First-principles data

| crystal | symmetry | system | theory | remark | result |
|---|---|---|---|---|---|
| triclinic Mg4Mn5Te3O18 | P-1 | - | HSE06 hybrid DFT | - | average volume per atom 12 Å3/atom |
| monoclinic Be2PH | Pm | - | QSGW with the vertex | - | Eg (QSGW with vertex corrections) 3.54 eV; minimum direct band gap from QSGW with vertex corrections 3.56 eV |
| triclinic Sr24Hf5VO36 | P-1 | (0 1 1)-oriented surface | r2SCAN meta-GGA | - | surface formation energy 1.1 J/m^2 |
| monoclinic SiTeS | P2_1/c | - | r2SCAN+rVV10 | - | ionisation energy of a hydrogen-like donor 204.9 meV; effective donor Bohr radius aD 5.2 Å; static permittivity εs in the screened Coulomb potential of a point charge 6.9 |
| monoclinic Li4Fe3Cr3Sb2O16 | Cm | - | r2SCAN meta-GGA | the magnetic order is undecided | maximum atomic magnetic moment μ_max 3.83 μ_B; magnetisation μ0M 0.00 T; energy change from FM to the most stable non-FM ordering -67 meV per magnetic atom |
| cubic InAl3P4 | P-43m | Sn on the P site (SnP) | the study of a defect (r2SCAN, along one configuration coordinate) | - | full width at half-maximum (FWHM) of the defect-related PL band at room temperature 0.30 eV; defect Huang-Rhys factor S 9.0 |
| orthorhombic Bi4O4Se3 | Amm2 | - | r2SCAN+rVV10 | - | average volume per atom 20 Å3/atom |
| cubic K6HgCl8 | Fm-3m | - | r2SCAN+rVV10 | - | average volume per atom 31 Å3/atom |
| tetragonal Tl4TeSe5 | I4/m | - | r2SCAN+rVV10 | - | average volume per atom 27 Å3/atom |
| rhombohedral Ba3BiSbO8 | R3m | non-spin-polarized | r2SCANh | - | average volume per atom 18 Å3/atom |
| tetragonal Pd15AuSb4 | P4/mmm | - | r2SCAN meta-GGA | - | mean formation energy of a set of vacancies 0.61 eV |
| cubic V4SiSe4S4 | F-43m | non-spin-polarized | r2SCAN+rVV10 | - | ρ 4.89 g/cm³; cohesive energy of the solid 4.52 eV per atom; Fermi-level density of states 0.939 per eV per atom |